First-principles data

Q: What does HSE06 give for a (110) film of MgYPdAu (about 12 Å thick)?
A: The density of states within about 0.2 eV of the Fermi level is 0.542 states/eV per atom.

Q: What does vdW-DF2 give for LaZn3Si (I4mm, tetragonal)?
A: The density of states within about 0.2 eV of the Fermi level is 0.279 states/eV per atom.

Task: estimate the HSE06 result for the Ta2MoN3(11-20) surface (P-6m2, hexagonal) (4.4 Å thick layer).
Answer: density of states within about 0.2 eV of the Fermi level 0.482 states/eV per atom

Task: estimate the PBEsol result for the W5Mo3(110) surface (P4/mmm, tetragonal) (8.9 Å thick layer) (remark: doubtful).
Answer: density of states within about 0.2 eV of the Fermi level 0.820 states/eV per atom